CdPb3Se4 in Pm-3m by LDA (remark: doubtful: it includes the strain energy of another functional's geometry) → mixing enthalpy with respect to Fm-3m PbSe and Fm-3m CdSe 41.58 meV atom⁻¹